r2SCAN+D3(BJ)-ATM predicts that InScFr2I6 in Fm-3m has a harmonic average of the effective mass of holes over crystal directions of 0.499 m0.

mBJ predicts that BeLiP in P4/nmm (under uniaxial strain of -0.75% in the [001] direction) has a harmonic average of the effective mass of holes over crystal directions of 0.407 m0.

r2SCAN meta-GGA gives ordered In0.2Al0.8P in I-4m2 a harmonic average of the effective mass of holes over crystal directions of 0.361 m0.

DFT (PBEsol) predicts that Ru3As10P2 in P-1 (remark: doubtful) has a harmonic average of the effective mass of holes over crystal directions of 0.481 m0.

DFT (PBEsol) predicts that BeMgCd4Se5Te in Cm has a harmonic average of the effective mass of holes over crystal directions of 0.292 m0, a Hill-averaged shear modulus GH of 16.61 GPa, a modulus of elasticity (Hill average) of 44.92 GPa, a Poisson's ratio νH in the Hill approximation of 0.352 and an aggregate compressional wave velocity VP of 3.737 km/s.

DFT-LDA predicts that B2Al2P3As in P3m1 has a harmonic average of the effective mass of holes over crystal directions of 0.368 m0.

vdW-DF-cx gives Sc2TaNbO8 in C2 (remark: doubtful) a harmonic average of the effective mass of holes over crystal directions of 2.291 m0.

DFT-LDA predicts that CaAlSnH in P3m1 has a harmonic average of the effective mass of holes over crystal directions of 0.159 m0.

DFT-LDA gives SnPbTi2O6 in I4mm a harmonic average of the effective mass of holes over crystal directions of 0.629 m0.

r2SCAN+D4 gives InSr3PO3 in P63/mmc (remark: doubtful) a harmonic average of the effective mass of holes over crystal directions of 1.018 m0.

r2SCAN meta-GGA gives ZnTiN2 in I-42d a harmonic average of the effective mass of holes over crystal directions of 0.966 m0.

DFT (PBEsol) gives CdLi2Br4 in P-42m a harmonic average of the effective mass of holes over crystal directions of 1.044 m0, a Hill-averaged shear modulus GH of 5.45 GPa, a modulus of elasticity (Hill average) of 14.40 GPa, a C11 of 16.92 GPa and a C12 of 9.93 GPa.